With DD-PBE0 on HSE06 geometries, we obtain for Ag(Ga) in monoclinic gallium oxide (charge 0, spin 1, on the Ga site with 6 O at a mean 2.00 Å, about Cs symmetry, nucleus: O with 2 Ga at 1.81 to 1.82 Å and 1 Ag at 2.08 Å, 2.08 Å from the atom with the most spin) an a_iso(¹⁷O) of -46.8 MHz, a ¹⁷O anisotropic hfi parameter (A∥ − a)/2 of -11.8 MHz, a ¹⁷O quadrupolar coupling constant C_Q of 7.53 MHz and an integrated spin magnetization in the atom's Voronoi volume of 0.136 electrons. Calculations on V(O)-V(O) in zircon-type ZrSiO4 (charge +1, spin 1/2, about C2v symmetry, nucleus: O with 1 Si at 1.65 Å and 2 Zr at 2.12 to 2.25 Å, 3.85 Å from the atom with the most spin, mean of 2 alike) with DD-PBE0 on HSE06 geometries yield an a_iso(¹⁷O) of -1.03 MHz, a ¹⁷O anisotropic hfi parameter (A∥ − a)/2 of -1.42 MHz and an integrated spin magnetization in the atom's Voronoi volume of 0.032 electrons.